Simulation summary

According to r2SCAN+rVV10 shifted to the HSE06 gap, Bi₂Sn₂Te₅ [P3̄m1, #164] has a calculated absorption onset relative to the band gap of 0.09 eV, an energy at which direct absorption first reaches 10 per micrometre of 1.14 eV, a direct-transition absorption coefficient α(589 nm) of 110 per μm and a theoretical maximum power conversion efficiency of a 0.5 μm thick solar cell from direct absorption of 21.6 %.

According to r2SCAN shifted to the HSE06 gap, CeTaO₄Br [C2/m, #12] has a calculated absorption onset relative to the band gap of 0.17 eV, an energy at which direct absorption first reaches 10 per micrometre of 2.10 eV, a direct-transition absorption coefficient α(589 nm) of 10 per μm and a theoretical maximum power conversion efficiency of a 0.5 μm thick solar cell from direct absorption of 23.6 %.